Simulation summary

Crystal, Space group, Functional, Result
Th3Al2C2, I4/mmm, DFT-r2SCAN, imaginary part of the dielectric constant due to interband transitions at 0.5 eV 23; imaginary part of the dielectric constant due to interband transitions at 0.75 eV 29; imaginary part of the dielectric constant due to interband transitions at 1 eV 31; imaginary part of the dielectric constant due to interband transitions at 1.25 eV 27; imaginary part of the dielectric constant due to interband transitions at 1.5 eV 32; imaginary part of the dielectric constant due to interband transitions at 2 eV 23
LaYF6, P42/m, DFT-r2SCAN, avg. Bader charge (La) 2.41 e; avg. Bader charge (Y) 2.42 e; avg. Bader charge (F) -0.80 e
US2O9, P-1, DFT-r2SCAN, 6d orbital population per U atom (occupied states) 1.6; centre of gravity of the occupied U 6d states with respect to the top of the valence band -3.54 eV; 5f orbital population per U atom (occupied states) 2.7; centre of gravity of the occupied U 5f states with respect to the top of the valence band -1.39 eV; 3p orbital population per S atom (occupied states) 1.3; centre of gravity of the occupied S 3p states with respect to the top of the valence band -6.45 eV
VCoPdPt, I-4m2, DFT-r2SCAN, avg. Bader charge (V) 1.27 e; avg. Bader charge (Co) 0.20 e; avg. Bader charge (Pd) -0.48 e; avg. Bader charge (Pt) -0.98 e
L12 FePt3, Pm-3m, DFT-r2SCAN, CIE L* 87; CIELAB red-green coordinate a* 1; yellowness (b*) 1; C* 2
C8H17B10NO, P2_1, r2SCAN+rVV10, elastic stiffness constant C44 5.1 GPa; elastic stiffness constant C55 3.3 GPa; elastic stiffness constant C66 7.7 GPa; elastic stiffness constant C15 -0.6 GPa; elastic stiffness constant C25 -0.2 GPa; elastic stiffness constant C35 0.7 GPa
PdPaBr6, C2/m, r2SCAN+rVV10, magnitude of the spin contribution to the palladium magnetic moment in the presence of SOC 0.56 Bohr magnetons
La6Bi2Sb3Se, C2/m, r2SCAN+rVV10, compression modulus 58 GPa
YNi5Ge2, Immm, DFT-r2SCAN, enthalpy of formation -0.42 eV/atom
Eu3Pd4P4, Pmmm, DFT-r2SCAN, μ_0M_s 1.14 T; DOS spin polarization at EF 68 %
KBiCuBr5, C2/c, r2SCAN+rVV10, magnitude of the Bi quadrupole coupling constant 177 MHz; position of the highest-frequency peak in the bismuth NQR spectrum 29.4 MHz; principal component of the electric field gradient at the copper site 0.72 ×10²¹ V/m²; copper electric field gradient (EFG) asymmetry parameter 0.73; magnitude of the Cu quadrupole coupling constant 3.84 MHz; position of the highest-frequency peak in the copper NQR spectrum 2.09 MHz
InF, Aem2, r2SCAN+rVV10, closest In–F contact distance 2.29 Å
C7H4O2SZn, C2/c, r2SCAN+rVV10, hydrostatic pressure coefficient of the energy gap -170 meV/GPa; calculated ∂Eg/∂(ln V) 1.78 eV; calculated derivative of the smallest direct gap with respect to ln V 1.80 eV; bulk modulus under hydrostatic loading 10.5 GPa
ScGaAl2S6, C2/c, DFT-r2SCAN, electron effective mass for density of states calculations 1.6 m₀; electron effective density of states (Nc) at room temperature 5.3e+19 cm⁻³; energy offset of the second conduction band from the first 0.25 eV; effective mass of holes 1.4 m₀; density-of-states mass md* for holes 2.8 m₀; NV (300 K) 1.2e+20 cm⁻³
TiTa, P4/nmm, DFT-r2SCAN, CIE L* 73; CIELAB red-green coordinate a* 7; yellowness (b*) 3; C* 7
Zn4Ga4Al, I4/mmm, DFT-r2SCAN, CIE L* 95; CIELAB red-green coordinate a* -1; yellowness (b*) -2; C* 2
Zr15N16, P-1, DFT-r2SCAN, elastic stiffness constant C24 -0.2 GPa; elastic stiffness constant C25 1.9 GPa; elastic stiffness constant C26 33.2 GPa; elastic stiffness constant C34 12.7 GPa; elastic stiffness constant C35 -27.4 GPa; elastic stiffness constant C36 -12.5 GPa
maximum microcline (KAlSi3O8), -, DFT-r2SCAN, avg. Bader vol. (K) 20.4 Å3; avg. Bader vol. (Al) 3.5 Å3; avg. Bader vol. (Si) 2.7 Å3; avg. Bader vol. (O) 18.5 Å3
EuPtGe, P2_13, DFT-r2SCAN, avg. Bader vol. (Eu) 21.1 Å3; avg. Bader vol. (Pt) 28.5 Å3; avg. Bader vol. (Ge) 20.1 Å3
BiPO4, P2_1/m, DFT-r2SCAN, principal component of the electric field gradient at the bismuth site -25.3 ×10²¹ V/m²; bismuth electric field gradient (EFG) asymmetry parameter 0.19; magnitude of the Bi quadrupole coupling constant 258 MHz; position of the highest-frequency peak in the bismuth NQR spectrum 42.9 MHz; principal component of the electric field gradient at the phosphorus site -1.56 ×10²¹ V/m²; phosphorus electric field gradient (EFG) asymmetry parameter 0.12
NbMo14Al, Cmmm, DFT-r2SCAN, CIE L* 81; CIELAB red-green coordinate a* 2; yellowness (b*) 2; C* 3
C16H18N4S2, P21/c, r2SCAN+rVV10, electron effective mass for density of states calculations 9.1 m₀; electron effective density of states (Nc) at room temperature 6.9e+20 cm⁻³; energy offset of the second conduction band from the first 0.00 eV; density-of-states mass md* for holes 23 m₀; NV (300 K) 2.8e+21 cm⁻³; energy separation between the two highest valence bands 0.00 eV
Ti3Pt2Ga, P4/mmm, DFT-r2SCAN, 3d orbital population per Ti atom (occupied states) 2.9; mean energy of the filled titanium 3d states measured from the Fermi level -2.05 eV; 5d orbital population per Pt atom (occupied states) 8.9; mean energy of the filled platinum 5d states measured from the Fermi level -4.20 eV; 4s orbital population per Ga atom (occupied states) 1.1; mean energy of the filled gallium 4s states measured from the Fermi level -7.00 eV
BaMg4Au, Pmma, DFT-r2SCAN, maximum ρλ over the transport axes 34.8 ×10⁻¹⁶ Ω m²